Simulation summary

tetragonal In5Ga2As7 in I-4m2 | AK13 | calculated band gap Eg: 0.67 eV
tetragonal KRb3Sr4BiAs3 in I4mm | PET-OMat-S (machine-learned potential) | ΔEf: -0.74 eV per atom
hexagonal Ti2Sn in P63/mmc, (0001) plane strained biaxially by -3% | r2SCAN meta-GGA | strain along the (0001) plane normal: 1.150 %
MgCu2SiS4 in Pmn21, -3.6% biaxial strain in the (010) plane, other dimensions held | DFT (PBEsol) | lowest q = 0 optical phonon frequency ν_opt (minus sign if imaginary): 45.00 cm^-1 | average high-frequency dielectric constant: 7.031 | mean long-wavelength refractive index: 2.652
montroydite (HgO), +3.38% [100]/[001] shear strain | HSE06+D3 (remark: doubtful: two programs disagree under rVV10) | calculated direct gap Eg,dir: 3.027 eV
tetragonal AgSO4 in I-4 | MACE-MPA-0 (machine-learned potential) (remark: doubtful: it relaxed to a cell whose proportions differ from the given one's by over 8%) | bulk elastic modulus: 16 GPa
CaLa2Ga3 in P4/mmm, -2.4% uniaxial strain along [001] | r2SCAN meta-GGA | lowest q = 0 optical phonon frequency ν_opt (minus sign if imaginary): 55.97 cm^-1
rhombohedral Y2Ga2AlN5 in R-3m | DFT (PBEsol) | Debye temperature derived from elastic moduli: 573.2 K
Bi2Se5 in Fdd2 | DFT (PBEsol) | ΔEf: -0.12 eV per atom
orthorhombic Ni6TaSb in Cmmm | r2SCAN meta-GGA (remark: without LO-TO splitting) | top zone-centre optical mode: 270 cm^-1
hexagonal CaTe in P63/mmc, [1-100] axis strained uniaxially by +1% | r2SCAN meta-GGA | mean lateral strain ε_lat: -0.246 %
rhombohedral Al5N2P3 in R3m | PET-OMat-S (machine-learned potential) | cell volume per atom: 16.4 Å³/atom
tetragonal Rb2VF4 in I4/mmm | HSE06 hybrid DFT | net magnetization: 0.00 μB per atom
orthorhombic Pb2TiSe2S2 in Fmm2 | DFT (PBEsol) (remark: without LO-TO splitting) | top zone-centre optical mode: 424 cm^-1
trigonal V6CN2 in P312 | HSE12 | cell volume per atom: 10.1 Å³/atom
monoclinic MnCrAlB2 in C2/m | HSE06 hybrid DFT | isotropic aggregate VS: 5.958 km s⁻¹ | Debye temperature derived from elastic moduli: 943.0 K